First-principles data

Q: What does Stillinger-Weber (force field) give for a two-dimensional structure of molybdenum diselenide?
A: The average in-plane Young's modulus Y$_{2D}$ is 103.2 N/m.

Task: estimate the PW91 result for corundum-type indium oxide(0001) surface (film thickness 9.7 Å).
Answer: ionization energy 6.59 eV
In experiments on In2O3 (Ia-3), the ionisation energy is 8.15 eV.

Q: What does PBE+D3(BJ) give for a two-dimensional structure of 1T-tin diselenide [No. 164] (thickness of 4 layers)?
A: The electron affinity (EA) is 5.27 eV.
As measured, SnSe2 (P-3m1) has an electron affinity of 5.18 eV (n-type).

Task: estimate the DFT-HSE06 result for InScN$_{2}$(110) surface [No. 123] (film thickness 11.3 Å).
Answer: theoretical minimum vertical band gap 1.776 eV